Calculated properties

surface dissociation step HCN* + * → CN* + H* on N/Ti-terminated TiN(100) / harmonic transition-state theory on RPBE//rev-vdW-DF2 / log10(kf/s⁻¹) at 200 °C: 8.0 / log10(kf/s⁻¹) at 300 °C: 9.1 / log10(kf/s⁻¹) at 400 °C: 9.9 / log10 of the reverse rate coefficient in s⁻¹ per surface site at 300 °C, for unit coverages of the reacting species: 6.9 / log10 of the reaction probability per gas-surface collision at 300 °C: -7.1
the reaction RuO(PhEt)* → Ru(PhEt)* + O* on Ru(0001), PhEt: ethylbenzene / harmonic transition-state theory on optB88-vdW//rev-vdW-DF2 (remark: the same calculation in rev-vdW-DF2 missed its lab check on barriers) / log10(kf/s⁻¹) at 200 °C: 11.6 / log10(kf/s⁻¹) at 300 °C: 11.9 / log10(kf/s⁻¹) at 400 °C: 12.0 / log10 of the reverse rate coefficient in s⁻¹ per surface site at 300 °C, for unit coverages of the reacting species: 6.2
splitting of IrO(CH₂CHCH₂)* into co-products IrO* and CH₂CHCH₂* on the (111) face of iridium / harmonic transition-state theory on r2SCAN+rVV10//rev-vdW-DF2 (remark: the same calculation in rev-vdW-DF2 missed its lab check on barriers) / log10(kf/s⁻¹) at 200 °C: 8.5 / log10(kf/s⁻¹) at 300 °C: 9.3 / log10(kf/s⁻¹) at 400 °C: 9.8 / log10 of the reverse rate coefficient in s⁻¹ per surface site at 300 °C, for unit coverages of the reacting species: 2.6
surface reaction HCHO_ads → HCO_ads + H_ads on single-crystal Rh(211) / harmonic transition-state theory on optB88-vdW//rev-vdW-DF2 (remark: the same calculation in rev-vdW-DF2 missed its lab check on barriers) / log10(kf/s⁻¹) at 200 °C: 11.4 / log10(kf/s⁻¹) at 300 °C: 11.7 / log10(kf/s⁻¹) at 400 °C: 11.9 / log10 of the reverse rate coefficient in s⁻¹ per surface site at 300 °C, for unit coverages of the reacting species: 8.2 / log10 of the reaction probability per gas-surface collision at 300 °C: 0.0